{"compound": "HCl adsorbed on the Mo(321) surface precovered with 9.0 × 10^14 Cl atoms/cm²", "system": "surface cell area 1.11 nm²", "method": "rev-vdW-DF2", "Cl-H bond length of the adsorbed species [Å]": 1.30}
{"compound": "HCl adsorbate on Al-terminated RuAl(100) bearing 20.5 O atoms nm⁻²", "system": "surface cell area 1.07 nm²", "method": "rev-vdW-DF2", "remark": "the surface itself rearranges; the layer has a lower arrangement that the search missed; may include a further rebuilding of the surface", "Cl-H bond length of the adsorbed species [Å]": 1.33}
{"compound": "Si-terminated MoSi₂(101̄1) slab (hexagonal bulk structure) with HCl adsorbed", "method": "rev-vdW-DF2", "remark": "some starts fell apart, so it may be short-lived", "Cl-H bond length of the adsorbed species [Å]": 1.31}